According to r2SCAN meta-GGA, ZrNbCN (space group P4/mmm) has a density of states within about 0.2 eV of the Fermi level of 0.371 states/eV per atom, a mean Fermi velocity of 7.664 10⁵ m/s, a shear modulus (Hill average) of 177.2 GPa, a Young's modulus (Hill average) of 439.1 GPa, an elastic constant C11 of 530.1 GPa and an elastic constant C12 of 216.4 GPa.
At the PW91 level, a sheet of CuSnO2 (remark: doubtful) shows a density of states within about 0.2 eV of the Fermi level of 0.229 states/eV per atom.